{"formula": "AuSn2In", "sg": "I4/mmm", "xc": "HSE", "theoretical band gap [eV]": 0.00}
{"formula": "Sc2GaAl2N5", "sg": "R-3m, rhombohedral", "case": "keeping the Sc2InAl2N5 lattice", "xc": "HSE", "theoretical band gap [eV]": 1.80}
{"formula": "SnGeSiO6", "sg": "P312, trigonal", "case": "-4.5% (0001) biaxial strain, out-of-plane dimension fixed", "xc": "SevenNet-l3i5 (machine-learned potential)", "lowest optical phonon at the zone centre (negative if imaginary) [cm⁻¹]": 225.2}
{"formula": "Sn2HfS3Se3", "sg": "P3m1", "xc": "rVV10", "electron effective mass [electron masses]": 0.45}
{"formula": "Mg3Ca", "sg": "Fm-3m, cubic", "xc": "r²SCAN", "remark": "doubtful: the k-mesh, or the interpolation on it, may be too coarse", "density of states within about 0.2 eV of the Fermi level [states/eV per atom]": 0.526, "mean Fermi velocity [10⁵ m/s]": 6.744}
{"formula": "WSTe", "sg": "R3m, rhombohedral", "case": "ε_biax = -1% in the (0001) plane", "xc": "optB88-vdW", "energy relative to the unstrained cell [meV/atom]": 2.915, "mean in-plane stress, positive in tension [GPa]": -2.100}
{"formula": "MgNiPtZn", "sg": "F-43m, cubic", "case": "keeping the MgIrPtZn lattice", "xc": "SCAN", "remark": "doubtful: the cells may be in different spin or electronic states, so their differences needn't come from the stated change", "magnetic moment [μB per atom]": 0.09}
{"formula": "cubic Li3Bi", "sg": "Fm-3m", "xc": "r²SCAN", "volume [Å³ per atom]": 18.7}
{"formula": "Zr3SnO8", "sg": "I-42m", "xc": "r²SCAN", "highest zone-centre vibration of the computed cell [cm⁻¹]": 716.7}
{"formula": "SrZn2Cl5F", "sg": "Cm, monoclinic", "xc": "DD-RSH-CAM", "theoretical band gap [eV]": 8.23}
{"formula": "MoW2Ru3Ni6", "sg": "C2/m, monoclinic", "xc": "SevenNet-l3i5 (machine-learned potential)", "formation energy [eV per atom]": -0.02}
{"formula": "Cs2TiF4Cl2", "sg": "C2/m, monoclinic", "case": "at p = 2 GPa", "xc": "GGA-PBEsol", "volume [Å³ per atom]": 20.7}
{"formula": "LaIn4AgS8", "sg": "R3m, rhombohedral", "xc": "MVS", "theoretical band gap [eV]": 0.94}
{"formula": "CaHfP", "sg": "P4/nmm, tetragonal", "xc": "PET-MAD-S 1.6 (machine-learned potential)", "remark": "without LO-TO splitting", "highest zone-center phonon [cm⁻¹]": 275}
{"formula": "Mg2Zn3Se3S2", "sg": "Cm", "xc": "MACE-MPA-0+D3(BJ) (machine-learned potential)", "formation energy [eV per atom]": -0.98}
{"formula": "TiTaHfAl5", "sg": "P4/mmm, tetragonal", "xc": "AM05", "volume [Å³ per atom]": 16.4}
{"formula": "Sr2NiZnN", "sg": "P4/mmm, tetragonal", "xc": "AM05", "volume [Å³ per atom]": 20.6}
{"formula": "S", "sg": "Cmme", "case": "at 2 GPa", "xc": "HSE06+D3", "theoretical smallest direct gap [eV]": 1.517}
{"formula": "In2Al2P3Sb", "sg": "Pmm2, orthorhombic", "xc": "PET-OMat-S+D3(BJ) (machine-learned potential)", "formation energy [eV per atom]": -0.25}
{"formula": "Hf4Ta2Nb2Si3Ge", "sg": "C2", "xc": "GGA-PBEsol", "remark": "doubtful: it relaxed to a cell whose proportions differ from the given one's by over 8%", "theoretical band gap [eV]": 0.00}
{"formula": "Mn7S3Te4", "sg": "Imm2, orthorhombic", "xc": "GGA-PBEsol", "remark": "not the ground state", "density of states within about 0.4 eV of the Fermi level [states/eV per atom]": 0.645, "spin polarisation near the Fermi level [%]": -39.17, "shear modulus (Hill average) [GPa]": 11.67, "Young's modulus (Hill average) [GPa]": 31.22, "largest spin moment on one atom [μB]": 4.301, "Poisson's ratio (Hill average)": 0.338}
{"formula": "ScAlB2N4", "sg": "Pm, monoclinic", "xc": "SevenNet-0 (machine-learned potential)", "formation energy [eV per atom]": -1.08}
{"formula": "WC-type ZrSe", "sg": "P-6m2", "xc": "GGA-PBEsol", "remark": "without LO-TO splitting", "highest zone-center phonon [cm⁻¹]": 240}
{"formula": "Zr5Mo", "sg": "C2/m, monoclinic", "xc": "HSE", "lowest optical phonon at the zone centre (negative if imaginary) [cm⁻¹]": -59.45}